DFT results

Calculations on silicon contacted by amorphous Ti0.50Si0.50 (sample 11) with As in place of Si at site 1 of plane 5 (4 neighboring Si atoms) with r2SCAN meta-GGA yield an added volume ΔV from the dopant of 2.31 Å³, a post-dopant-removal residual energy of 0.00067 eV and a magnitude of the residual volume change ΔV_res after dopant removal of 0.079 Å³.

With HSE06 + SOC, we obtain for In for Ge in plane 3 (site 4, with 1 Ti, 1 Ge and 3 Si as neighbours) at a contact of amorphous Ti0.33(Si,Ge)0.67 on Si0.5Ge0.5, sample 4 a ΔE_seg (bulk reference) of -0.76 eV and a ΔΦ_Bn of 0.470 eV.

With r2SCAN meta-GGA, we obtain for the phosphorus impurity in a cavity of the amorphous Ti0.50Si0.50 overlayer at its contact with the silicon substrate (site 3, neighbouring 1 Ti and 4 Si, sample 6) an added volume ΔV from the dopant of 12.0 Å³, a post-dopant-removal residual energy of 0.00087 eV and a magnitude of the residual volume change ΔV_res after dopant removal of 0.34 Å³.

With r2SCAN (our DFT code, on VASP's structure), we obtain for B for Ge in plane 2 (site 2, with 4 Ge as neighbours) at a contact of amorphous Ti0.50Ge0.50 on Ge, sample 1 a ΔE_seg (bulk reference) of 0.21 eV and a ΔΦ_Bn of 0.212 eV.

Calculations on chemisorbed O on 1 ML Pd/Ru(0001) strained by +3% with HSE06 (our DFT code, free layers: 2, k points: 16, layers: 4) yield an E_ad of O at 1/4 ML coverage of -0.48 eV and a Δφ(θ = 1/4 ML) of 1.15 eV.

Calculations on the phosphorus impurity in a cavity of the amorphous Ni0.50Si0.50 overlayer at its contact with the silicon substrate (site 2, neighbouring 1 Ni and 6 Si, sample 3) with a tunnelling model on HSE06 + SOC yield a log₁₀(ρ_c in Ω·cm²) of -8.82.

With r2SCAN (CP2K, on a learned potential's structure, mesh ang: 28, transmission mesh ang: 130), we obtain for a Σ13(510) grain boundary in Cu, second form, with O in hole 2 a specific GB resistivity γ of 0.579 fΩ m².

Calculations on arsenic migrating across the O–Si(IV)–O unit around site 53 in SiO2 glass (model A, 132° and 145° Si–O–Si bridges) with r2SCAN (VASP, on a learned potential's structure, spin orbit: False) yield an E_f (relative to the atom in c-Si) of 2.35 eV.

Calculations on the Si²⁺–O–Si⁴⁺ migration pathway for S across bridge #27 (161° angle at O) at the model A Si(001)–SiO2 interface with HSE06 (VASP, on relaxed structures) yield a migration barrier height ΔE_m of 1.51 eV.

Calculations on Si0.5Ge0.5 contacted by amorphous Ti0.62(Si,Ge)0.38 (sample 1) with B in place of Ge at site 3 of plane 3 (neighboring atoms: 2 Ge, 2 Si) with r2SCAN meta-GGA yield an added volume ΔV from the dopant of -13.1 Å³, a post-dopant-removal residual energy of 0.0012 eV and a magnitude of the residual volume change ΔV_res after dopant removal of 0.34 Å³.

Calculations on O2 on a monolayer of Rh on Ir(111), with oxygen at 3/4 ML with BEEF-vdW (VASP, free layers: 2, k points: 12, layers: 4) yield a ΔE‡(O2 dissociation) of 1.2 eV, a dissociative adsorption energy of O2 of -1.23 eV and an initial work function before O2 adsorbs of 6.85 eV.

With the mean of r2SCAN and BEEF-vdW, we obtain for O2 on the oxygen-precovered (110) surface of molybdenum (1/2 monolayer O) a ΔE‡(O2 dissociation) of 0.00 eV, a dissociative adsorption energy of O2 of -6.91 eV and an initial work function before O2 adsorbs of 5.30 eV.

Calculations on oxygen on a monolayer of Pd on Pt(111) at -2% strain with the mean of r2SCAN and BEEF-vdW yield an E_ad of O at 1/4 ML coverage of -1.13 eV, a Δφ(θ = 1/4 ML) of 0.58 eV and a surface–subsurface layer swap energy with adsorbed O of 0.038 eV atom⁻¹.

Calculations on a Σ19(331) grain boundary in Rh, second form, with H in hole 2 and O for its tight atom, in a 3-fold cell with PET-MAD (a learned potential) yield an energy of segregation per defect of -0.31 eV, a grain boundary energy per unit area of 1.15 J m⁻² and an excess volume ΔV/A of 0.562 angstrom.

Calculations on H3Ge-OH bond activation by insertion of Al(CH3) with ωB97M-V (PySCF) yield an E_bind of the complex of 42.43 kJ mol⁻¹.

Calculations on oxygen on a monolayer of Mo on Pt(111) with r2SCAN (our DFT code, free layers: 2, k points: 12, layers: 4) yield an E_ad of O at 1/4 ML coverage of -4.39 eV.